At the rev-vdW-DF2 level, substitutional B on the Ta site 0.6 Å below the N-terminated ε-TaN(10-11) surface (B relaxes off the site) (remark: this method missed its lab check on pure metals) shows a substitution energy (B taken from gaseous BH3 minus 3/2 H2, Ta returned to solid Ta) of 0.57 eV and a segregation energy (from the like site 3.7 Å deep, negative if this site is favored) of -2.99 eV.